Task: estimate the HSE06 result for B_{N} in hexagonal GaN (charge +4, B relaxed off the site, like an interstitial beside a vacancy) (remark: from a small supercell, whose images affect the defect strongly; the force constants are rough).
Answer: B–N bond-stretching force constant (closest N atom among the neighbours of B and of its original site) 14.3 eV/Å², B–N stretching force constant for the 2nd to 3rd nearest N atoms among the neighbors of B and of its initial site 13.2 eV/Å², B–Ga stretching force constant for the 3 nearest Ga atoms among the neighbors of B and of its initial site 7.5 eV/Å², k_stretch(B–Ga) for the 4th–5th closest Ga to B among those adjacent to it or to its initial site 3.1 eV/Å², B–Ga stretching force constant for the 6th nearest Ga among the neighbors of B and of its initial site 0.4 eV/Å² and B–Ga stretching force constant for the 7th nearest Ga among the neighbors of B and of its initial site 0.1 eV/Å²